compound, space group, case, functional, bulk modulus K [GPa]
Rb2LaInO4, P2/m, on the lattice of Rb2LaYO4, SevenNet-l3i5+D3(BJ) (machine-learned potential), 63